Simulation summary

Calculations on F2 on the clean wurtzite ZnO(10-10) surface (coverage 0.75 per nm², reacted: split into 2 × F (on Zn), 1 F-F bond opened) with r2SCAN+rVV10 (remark: the gap nearly closes, so it's sensitive to the cell and method) yield a shortest bond from adsorbate F to surface Zn of 1.98 angstrom.